Calculated properties

crystal; space group; system; functional; remark; result
monoclinic In2Te; C2/m; -; GGA-PBEsol; -; density of states within about 0.4 eV of the Fermi level 0.423 states/eV per atom
TiIrRh; P2/m; 1 + 1 superlattice; GGA-PBEsol; -; bulk modulus 265 GPa
tetragonal IrCo2Ni2; P4/m; superlattice with 1/1 periodicity; PBEsol+SOC; -; calculated band gap 0.0 eV
orthorhombic MgCdTe2; Pmmm; superlattice with 3/3 periodicity; r²SCAN; -; mean distance from Mg to its 6 nearest neighbours 2.990 Å
tetragonal MnCoFe2Al8; P4/mmm; superlattice with 2/2 periodicity; GGA-PBEsol; -; "density of states within about 0.4 eV of the Fermi level 0.448 states/eV per atom; spin polarisation near the Fermi level -34.14 %; largest spin moment on one atom 1.017 μB"
Zr6Ga2CN; C2/m; 1 + 1 superlattice; HSE; doubtful: it includes the strain energy of another functional's geometry; formation energy -1.0 eV per atom
monoclinic MgCdSe2; C2/m; -; AM05; doubtful: it includes the strain energy of another functional's geometry; formation energy -0.9 eV per atom
tetragonal TaNbS; P4mm; superlattice with 1/1 periodicity; rev-vdW-DF2; -; calculated band gap 0.0 eV
monoclinic Sr2Fe2Bi2N; C2/m; -; MGGAC; "not the ground state; doubtful: the cells may be in different spin or electronic states, so their differences needn't come from the stated change"; net magnetic moment 0.5 μB per atom
cubic LaAlO3; Pm-3m; -; r²SCAN; -; median energy of the optical transitions 9.509 eV
orthorhombic NbPt2; Immm; -; GGA-PBEsol; -; formation energy -0.7 eV per atom
orthorhombic K2Ga2O2TeS; Pmm2; superlattice with 3/3 periodicity; LAK; doubtful: it includes the strain energy of another functional's geometry; formation energy -1.3 eV per atom
hexagonal TaNbB4; P6/mmm; superlattice with 1/1 periodicity; HSE; -; bulk modulus 317 GPa
trigonal Ir2TeSeF2; P3m1; superlattice with 2/2 periodicity; r²SCAN; doubtful: it includes the strain energy of another functional's geometry; formation energy -0.8 eV per atom
monoclinic CuHg2BSe2S2; C2; superlattice with 1/1 periodicity; r²SCAN; -; "mean distance from S to its nearest neighbour 1.912 Å; mean distance from Se to its nearest neighbour 2.111 Å"
trigonal KNaCd2Sb2; P-3m1; -; PET-OMAD-S (machine-learned potential); -; volume 29 Å³ per atom
Hf4CN2; I-4m2; -; r²SCAN; -; volume 13 Å³ per atom
tetragonal CaCoRuSiGe; P4mm; superlattice with 1/1 periodicity; GGA-PBEsol; -; volume 16 Å³ per atom
Mn2Ga2Se5; -; two-dimensional crystal, 180°-twisted bilayer with Se directly above non-interfacial Se; DFT-LDA; doubtful; spin polarisation near the Fermi level -4.73 %
monoclinic NiIrGe2; P2_1/c; superlattice with 2/2 periodicity; r²SCAN; -; volume 14 Å³ per atom
rhombohedral CoPdMnNi; R-3m; superlattice with 4/4 periodicity; r²SCAN; -; "density of states within about 0.4 eV of the Fermi level 0.830 states/eV per atom; spin polarisation near the Fermi level -60.05 %; largest spin moment on one atom 3.730 μB"
delafossite AgScO2; R-3m; -; r²SCAN; -; hole mass (harmonic mean over directions) 0.723 m_e
triclinic Pt3PdCoNiSi3Ge3; P1; superlattice with 2/2 periodicity; HSE; -; density of states within about 0.4 eV of the Fermi level 0.125 states/eV per atom
trigonal Ag2AlGaO4; P-3m1; superlattice with 3/3 periodicity; MACE-MPA-0 (machine-learned potential); -; volume 12 Å³ per atom